[EAM (force field)] Co3Fe (P63/mmc): elastic constant C44 = 55.25 GPa, Poisson's ratio (Hill) = 0.361, polycrystalline P-wave velocity = 5.298 km/s, transverse elastic wave velocity in the polycrystal = 2.473 km/s, Debye temperature derived from elastic moduli = 370.3 K
[SevenNet-l3i5 (machine-learned potential)] ordered W0.5Mo0.5Ni (P4/mmm): elastic constant C44 = 125.1 GPa, Poisson's ratio (Hill) = 0.379, polycrystalline P-wave velocity = 5.290 km/s, transverse elastic wave velocity in the polycrystal = 2.333 km/s, Debye temperature derived from elastic moduli = 330.5 K
[MACE-MPA-0 (machine-learned potential)] MoCo4Al5 (P4/mmm): elastic constant C44 = 123.0 GPa, Poisson's ratio (Hill) = 0.282, polycrystalline P-wave velocity = 6.785 km/s, transverse elastic wave velocity in the polycrystal = 3.740 km/s, Debye temperature derived from elastic moduli = 538.1 K
[SevenNet-0+D3(BJ) (machine-learned potential)] CdGeCl6 (R-3), constrained to the CdSnCl6 lattice: elastic constant C44 = 8.67 GPa, Poisson's ratio (Hill) = 0.278, polycrystalline P-wave velocity = 3.098 km/s, transverse elastic wave velocity in the polycrystal = 1.717 km/s, Debye temperature derived from elastic moduli = 195.1 K
[PET-OMAD-S (machine-learned potential)] ScAuIn5 (P4/mmm): elastic constant C44 = 10.50 GPa, Poisson's ratio (Hill) = 0.411, polycrystalline P-wave velocity = 3.105 km/s, transverse elastic wave velocity in the polycrystal = 1.204 km/s, Debye temperature derived from elastic moduli = 143.3 K
[MACE-MPA-0 (machine-learned potential)] MnIr5Al4 (P4/mmm): elastic constant C44 = 136.5 GPa, Poisson's ratio (Hill) = 0.313, polycrystalline P-wave velocity = 5.458 km/s, transverse elastic wave velocity in the polycrystal = 2.848 km/s, Debye temperature derived from elastic moduli = 396.2 K
[BEEF-vdW] PbIn2O4 (Fd-3m): elastic constant C44 = 27.64 GPa, Poisson's ratio (Hill) = 0.393, polycrystalline P-wave velocity = 4.383 km/s, transverse elastic wave velocity in the polycrystal = 1.838 km/s, Debye temperature derived from elastic moduli = 245.3 K
[MACE-MPA-0 (machine-learned potential)] La2CoPtC (P4/mmm), constrained to the La2CoAuC lattice: elastic constant C44 = 7.72 GPa, Poisson's ratio (Hill) = 0.364, polycrystalline P-wave velocity = 3.692 km/s, transverse elastic wave velocity in the polycrystal = 1.706 km/s, Debye temperature derived from elastic moduli = 207.9 K
[PET-OMat-S (machine-learned potential)] Ti6NbWFe4 (I4/mmm): elastic constant C44 = 68.63 GPa, Poisson's ratio (Hill) = 0.334, polycrystalline P-wave velocity = 5.809 km/s, transverse elastic wave velocity in the polycrystal = 2.899 km/s, Debye temperature derived from elastic moduli = 399.2 K
[PET-OMat-S (machine-learned potential)] Al3NiRh (P3m1): elastic constant C44 = 65.37 GPa, Poisson's ratio (Hill) = 0.297, polycrystalline P-wave velocity = 6.388 km/s, transverse elastic wave velocity in the polycrystal = 3.430 km/s, Debye temperature derived from elastic moduli = 464.8 K
[SevenNet-l3i5 (machine-learned potential)] LiSr2AuO4 (P4/mmm): elastic constant C44 = 29.35 GPa, Poisson's ratio (Hill) = 0.265, polycrystalline P-wave velocity = 4.627 km/s, transverse elastic wave velocity in the polycrystal = 2.616 km/s, Debye temperature derived from elastic moduli = 355.6 K
[MACE-MPA-0 (machine-learned potential)] LuBiC3N6 (R3): elastic constant C44 = 24.03 GPa, Poisson's ratio (Hill) = 0.385, polycrystalline P-wave velocity = 4.731 km/s, transverse elastic wave velocity in the polycrystal = 2.049 km/s, Debye temperature derived from elastic moduli = 272.8 K
[PET-MAD-S 1.6 (machine-learned potential)] TiIrRhGa (I-4m2): elastic constant C44 = 100.6 GPa, Poisson's ratio (Hill) = 0.305, polycrystalline P-wave velocity = 5.191 km/s, transverse elastic wave velocity in the polycrystal = 2.751 km/s, Debye temperature derived from elastic moduli = 377.6 K
[SevenNet-l3i5 (machine-learned potential)] MnFePtNi9 (P4mm): elastic constant C44 = 106.7 GPa, Poisson's ratio (Hill) = 0.328, polycrystalline P-wave velocity = 5.460 km/s, transverse elastic wave velocity in the polycrystal = 2.764 km/s, Debye temperature derived from elastic moduli = 410.4 K
[SevenNet-l3i5 (machine-learned potential)] PtCu6Ge (P-6m2): elastic constant C44 = 32.33 GPa, Poisson's ratio (Hill) = 0.391, polycrystalline P-wave velocity = 4.393 km/s, transverse elastic wave velocity in the polycrystal = 1.861 km/s, Debye temperature derived from elastic moduli = 267.1 K
[PET-OMat-S (machine-learned potential)] YIn3C3 (P6_3/mmc): elastic constant C44 = 62.66 GPa, Poisson's ratio (Hill) = 0.234, polycrystalline P-wave velocity = 5.426 km/s, transverse elastic wave velocity in the polycrystal = 3.199 km/s, Debye temperature derived from elastic moduli = 413.4 K
[PET-OMat-S (machine-learned potential)] Ti8Fe3Ag (P4/mmm): elastic constant C44 = 56.50 GPa, Poisson's ratio (Hill) = 0.302, polycrystalline P-wave velocity = 5.930 km/s, transverse elastic wave velocity in the polycrystal = 3.157 km/s, Debye temperature derived from elastic moduli = 426.1 K
[SevenNet-0 (machine-learned potential)] LaYO2Te (I4mm): elastic constant C44 = 13.63 GPa, Poisson's ratio (Hill) = 0.324, polycrystalline P-wave velocity = 4.046 km/s, transverse elastic wave velocity in the polycrystal = 2.064 km/s, Debye temperature derived from elastic moduli = 249.1 K
[PET-OMat-S (machine-learned potential)] Fe4MnRuPt4Ni2 (P4mm): elastic constant C44 = 108.3 GPa, Poisson's ratio (Hill) = 0.285, polycrystalline P-wave velocity = 4.605 km/s, transverse elastic wave velocity in the polycrystal = 2.526 km/s, Debye temperature derived from elastic moduli = 352.8 K
[SevenNet-l3i5 (machine-learned potential)] Ag2Cu5 (I4/mmm), initial space group I4/mmm: elastic constant C44 = 57.48 GPa, Poisson's ratio (Hill) = 0.401, polycrystalline P-wave velocity = 4.012 km/s, transverse elastic wave velocity in the polycrystal = 1.632 km/s, Debye temperature derived from elastic moduli = 230.4 K
[PET-OMat-S (machine-learned potential)] W4SO7 (R3): elastic constant C44 = 106.1 GPa, Poisson's ratio (Hill) = 0.303, polycrystalline P-wave velocity = 5.731 km/s, transverse elastic wave velocity in the polycrystal = 3.045 km/s, Debye temperature derived from elastic moduli = 440.3 K
[rev-vdW-DF2] H2Mn2O3 (P-3m1), constrained to the H2Zn2O3 lattice: elastic constant C44 = 3.58 GPa, maximum atom-resolved spin moment = 4.358 μ_B
[DFT (r2SCAN)] SrMnP (P4/nmm), under 4.5 GPa pressure (remark: doubtful): elastic constant C44 = 29.73 GPa, Poisson's ratio (Hill) = 0.244, polycrystalline P-wave velocity = 4.892 km/s, transverse elastic wave velocity in the polycrystal = 2.848 km/s, Debye temperature derived from elastic moduli = 344.1 K
[SevenNet-l3i5 (machine-learned potential)] NbMoInC (P-3m1): elastic constant C44 = 57.85 GPa, Poisson's ratio (Hill) = 0.340, polycrystalline P-wave velocity = 5.337 km/s, transverse elastic wave velocity in the polycrystal = 2.628 km/s, Debye temperature derived from elastic moduli = 351.5 K